Simulation summary

When the formation of SiF(OH)<sub>3</sub> and AsH<sub>3</sub> from HF and Si(OH)<sub>3</sub>(AsH<sub>2</sub>) in aqueous solution (1 M undissociated species in pure water, implicit solvent only) is calculated with r2SCAN-D4/SMD//B3LYP-D4 (remark: checked against only a few measurements; the continuum hydrates HF too weakly), the Gibbs energy of reaction at 25 °C is -126.1 kJ/mol.
We ran ωB97M-V/C-PCM//B3LYP-D4 on the process NH<sub>3</sub> + Si(NH<sub>2</sub>)<sub>3</sub>(N(SiH<sub>3</sub>)<sub>2</sub>) → Si(NH<sub>2</sub>)<sub>4</sub> + SiH<sub>3</sub>(NHSiH<sub>3</sub>) in the aqueous phase (1 M undissociated species in pure water, implicit solvent only) (remark: checked against only a few measurements) and found that its Gibbs energy of reaction at 25 °C is 11.5 kJ/mol.
When the aqueous reaction H2O + [BF3(OH)]⁻ → HF + [BF2(OH)2]⁻ (undissociated molecules at 1 mol/L in pure water, no explicit solvent) is calculated with ωB97M-V/C-PCM//B3LYP-D4 (remark: ωB97M-V favors borates' fluorination far too much, to judge by measurements), the Gibbs energy of reaction at 25 °C is 53.0 kJ/mol.
When the reaction B(OH)<sub>2</sub>(NHBH<sub>2</sub>) + H<sub>3</sub>PO<sub>4</sub> → BH<sub>2</sub>(NH<sub>2</sub>) + P(O)(OH)<sub>2</sub>(OB(OH)<sub>2</sub>) in water (1 M undissociated species in pure water, implicit solvent only) is calculated with r2SCAN-D4/SMD//B3LYP-D4 (remark: checked against only a few measurements), the Gibbs energy of reaction at 25 °C is -29.7 kJ/mol.
When the aqueous reaction H3PO4 + SiF(OH)2(OSiH3) → SiF(OH)2(OP(O)(OH)2) + SiH3(OH) (undissociated molecules at 1 mol/L in pure water, no explicit solvent) is calculated with DLPNO-CCSD(T)/CBS//B3LYP-D4 plus ωB97M-V/SMD solvation (remark: checked against only a few measurements), the Gibbs energy of reaction at 25 °C is 17.7 kJ/mol.
When the formation of SiF(OH)<sub>3</sub> and H<sub>2</sub> from H<sub>2</sub>O and SiHF(OH)<sub>2</sub> in aqueous solution (1 M undissociated species in pure water, implicit solvent only) is calculated with LC-ωPBE-D3(BJ)/SMD//B3LYP-D4 (remark: checked against only a few measurements), the Gibbs energy of reaction at 25 °C is -82.7 kJ/mol.
We ran DLPNO-CCSD(T)/CBS//B3LYP-D4 plus ωB97M-V/SMD solvation on the formation of SiCl(OH)<sub>2</sub>(CH<sub>3</sub>) and SiH<sub>3</sub>(OH) from Si(OH)<sub>2</sub>(CH<sub>3</sub>)(OSiH<sub>3</sub>) and HCl in aqueous solution (1 M undissociated species in pure water, implicit solvent only) (remark: checked against only a few measurements) and found that its Gibbs energy of reaction at 25 °C is 10.5 kJ/mol.
When the formation of CH<sub>3</sub>COOH and Si(OH)(GeH<sub>3</sub>)<sub>2</sub>(SiH<sub>3</sub>) from CH<sub>3</sub>C(O)OOH and SiH(GeH<sub>3</sub>)<sub>2</sub>(SiH<sub>3</sub>) in aqueous solution (1 M undissociated species in pure water, implicit solvent only) is calculated with LC-ωPBE-D3(BJ)/SMD//B3LYP-D4 (remark: checked against only a few measurements), the Gibbs energy of reaction at 25 °C is -399.8 kJ/mol.